First-principles data

r2SCAN+rVV10 with HSE06 band edges run on SrO-terminated SrTiO₃(001) with a Ni(001) overlayer finished: electron barrier = 0.79 eV
r2SCAN with HSE06 band edges run on ZnTe(001) covered by Pd₂Ge (remark: this method failed a lab check: a barrier's change between two contacts on one III–V crystal; this method failed a lab check: a barrier's change between two nitrides or other such compounds on Si or Ge) finished: electron barrier = 1.24 eV, hole barrier = 0.72 eV
r2SCAN+rVV10 with HSE06 band edges run on Pm-3m LaZn(110) on P42/mnm FeGa3(101) (remark: this method failed a lab check: a barrier's change between two metals on one substrate) finished: electron barrier = 0.44 eV, hole barrier = 0.48 eV
r2SCAN with HSE06 band edges run on GaN(0001) covered by CuAl₂ (remark: this method failed its lab check) finished: electron barrier = 0.66 eV, hole barrier = 2.50 eV